{"compound": "alpha-LiUO2(PO4)", "space_group": "P-1", "method": "DFT-r2SCAN", "shear modulus [GPa]": 24.6, "Young's modulus [GPa]": 63.1, "Poisson ratio": 0.28, "density [g/cm³]": 5.22, "hydrostatic bulk modulus [GPa]": 39.3, "universal anisotropy index": 2.1}
{"compound": "tetragonal Au1 Nb1 Zn1", "space_group": "I4mm", "method": "DFT-r2SCAN", "formation energy [eV per atom]": -0.19}
{"compound": "monoclinic Er2 Na3 O6 Tb1", "space_group": "C2/m", "method": "DFT-r2SCAN", "nearest neighbours (Er–O) [Å]": 2.26, "nearest neighbours (Tb–O) [Å]": 2.30, "nearest neighbours (Na–O) [Å]": 2.48}
{"compound": "LaNi3Au2", "space_group": "P6/mmm", "method": "DFT-r2SCAN", "states at the Fermi level [per eV per atom]": 0.72}
{"compound": "C13H15CuN3O6S", "space_group": "P-1", "method": "r2SCAN+rVV10", "site moments (Cu) [μB]": 0.66}
{"compound": "trigonal Mg4 Sc1 Zn7", "space_group": "P3m1", "method": "DFT-r2SCAN", "mean Bader basin volume (Sc) [Å³]": 12.6, "mean Bader basin volume (Mg) [Å³]": 7.2, "mean Bader basin volume (Zn) [Å³]": 23.0}
{"compound": "orthorhombic B1 Cr1 Nb1", "space_group": "Pnma", "method": "DFT-r2SCAN", "resistivity times mean free path along worst axis [×10⁻¹⁶ Ω m²]": 22.3}
{"compound": "orthorhombic Ba1 Ga3 Ir2", "space_group": "Cmcm", "method": "DFT-r2SCAN", "plasma frequency [eV]": 3.30, "rms Fermi velocity [×10⁵ m/s]": 4.60, "resistivity times mean free path [×10⁻¹⁶ Ω m²]": 22.3, "lowest plasma frequency [eV]": 3.17, "highest plasma frequency [eV]": 3.52, "resistivity times mean free path along best axis [×10⁻¹⁶ Ω m²]": 20.4}
{"compound": "Rb2Ca2(SO4)3", "space_group": "P213", "method": "DFT-r2SCAN", "mean Bader charge (Rb) [e]": 0.91, "mean Bader charge (Ca) [e]": 1.69, "mean Bader charge (S) [e]": 4.10, "mean Bader charge (O) [e]": -1.46}
{"compound": "Pd6ZnAs2", "space_group": "C2/m", "method": "DFT-r2SCAN", "electrons per atom (filled shells, As 4p)": 3.4, "band centre from the Fermi level (filled shells, As 4p) [eV]": -4.77}
{"compound": "monoclinic Ca2 Cu1 O6 W1", "space_group": "P2₁/c", "method": "DFT-r2SCAN", "electron mass (along b) [m_e]": 0.94, "electron mass (along a) [m_e]": 1.0, "electron mass (normal to the ab plane) [m_e]": 3.1}
{"compound": "orthorhombic Bi1 Cr2 O8 W1", "space_group": "Cmmm", "method": "r2SCAN+U", "remark": "metallic, and in good metals electrons carry most of the heat", "bulk over shear modulus": 2.06, "longitudinal sound speed [km/s]": 6.62, "transverse sound speed [km/s]": 3.59, "mean sound speed [km/s]": 4.01, "Debye temperature [K]": 530, "minimum lattice thermal conductivity [W/(m K)]": 1.5}